Simulation summary

We ran HSE06 hybrid DFT on trigonal YCuS2 (#156) and found that its lowest zone-centre optic mode frequency (negative when imaginary) is 78.93 cm^-1.
We ran DFT (PBEsol) on Ba6STeSe4 (C2/m) and found that its lowest zone-centre optic mode frequency (negative when imaginary) is 62.53 cm^-1, its mean high-frequency relative permittivity is 5.579 and its direction-averaged n(0) is 2.362.
We ran r2SCAN meta-GGA on thortveitite-type indium disilicate (-1% [001] uniaxial strain) and found that its lowest zone-centre optic mode frequency (negative when imaginary) is 109.0 cm^-1.
We ran rev-vdW-DF2 on cubic Pd3In (#221) (+1.6% [110] uniaxial strain) and found that its lowest zone-centre optic mode frequency (negative when imaginary) is 111.7 cm^-1.
When diyttrium carbide electride (+4.5% shear deformation between [11-20] and [1-100]) is calculated with r2SCAN meta-GGA, the lowest zone-centre optic mode frequency (negative when imaginary) is 128.2 cm^-1.
When tetragonal Fr2NaGaCl5F (#107) (+1.8% shear deformation between [110] and [001]) is calculated with DFT (PBEsol), the lowest zone-centre optic mode frequency (negative when imaginary) is 23.01 cm^-1, the mean high-frequency relative permittivity is 3.073 and the direction-averaged n(0) is 1.753.
We ran PET-OMat-S+D3(BJ) (machine-learned potential) on monoclinic niobium diarsenide (#12) (+1.5% biaxial strain in (001), no Poisson relaxation) and found that its lowest zone-centre optic mode frequency (negative when imaginary) is 121.4 cm^-1.
We ran rVV10 on orthorhombic PtNO2F6 (#65) and found that its lowest zone-centre optic mode frequency (negative when imaginary) is -25.89 cm^-1.